Simulation summary

* monoclinic Zr2Co12GaSi6 (Pm), close pair: r²SCAN pair interaction energy E_int (negative values indicate attraction) 0.521 eV
* Mg4Si4SeO11 (P1), middle pair: HSE06 (remark: doubtful) pair interaction energy E_int (negative values indicate attraction) -4.269 eV
* triclinic Mn2ZnGa9 (P1), middle pair: r²SCAN (remark: doubtful) pair interaction energy E_int (negative values indicate attraction) 0.022 eV
* Be7FeCu8 (I4/mmm), close pair: r²SCAN (remark: doubtful) pair interaction energy E_int (negative values indicate attraction) -0.296 eV
* orthorhombic Ta4Cr7Mo (C2221), middle pair: SCAN+rVV10 (remark: doubtful: it includes the strain energy of another functional's geometry) pair interaction energy E_int (negative values indicate attraction) -0.047 eV
* triclinic Rb2K4Tl2SeCl7 (P1), far pair: MACE-MPA-0 (machine-learned potential) pair interaction energy E_int (negative values indicate attraction) -0.780 eV
* orthorhombic Ga7CoN8 (Fmmm), close pair: r²SCAN pair interaction energy E_int (negative values indicate attraction) -0.026 eV
* monoclinic W9Tl2Si16 (C2), middle pair: HSE06 (remark: doubtful: it includes the strain energy of another functional's geometry) pair interaction energy E_int (negative values indicate attraction) -0.487 eV
* triclinic PdB11Si4 (P1), close pair: HSE06 (remark: doubtful: it includes the strain energy of another functional's geometry) pair interaction energy E_int (negative values indicate attraction) -4.885 eV
* triclinic Ag7HgAl4 (P1), close pair: MACE-MPA-0 (machine-learned potential) pair interaction energy E_int (negative values indicate attraction) 0.052 eV
* monoclinic InGa5AlSb7 (Cm), close pair: r²SCAN+D3(BJ) pair interaction energy E_int (negative values indicate attraction) -0.022 eV
* orthorhombic Nb2PtRh5 (Fmm2), close pair: PBEsol pair interaction energy E_int (negative values indicate attraction) 0.093 eV